DFT-PBEsol run on SiO2(101) (α-cristobalite, 4.9 single silanols/nm²), band of the Hf-O stretch of OH bonded to Hf (mixed with the motion of the slab's own bonds; the highest in wavenumber of 3 such; one mode per cell) at the reacting site before the step Hf-O-H* + SiH(NMe2)3 → Hf-O-SiH(NMe2)2* + HNMe2 (earlier: HfCl4 binds at O-H and loses Cl as HCl, then H2O replaces the grafted group's Cl with OH, releasing HCl (three times)), supercell cross-section 1.6 nm² (remark: not checked against measurements; less sure, as it couples to atoms that were held) finished: infrared intensity per cell for polarization perpendicular to the surface = 63 km/mol
r2SCAN+rVV10 run on Si(110) surface with all other sites capped by H, band of the bend of SiH bonded to three Si (8 modes per cell) at the reacting site after the step GeCl4(g) → GeCl3* + Cl* (at two bonded surface atoms (bare Si and bare Si)), supercell cross-section 1.3 nm² (remark: not checked against measurements; the product may have lower forms) finished: infrared intensity per cell for polarization perpendicular to the surface = 3.7 km/mol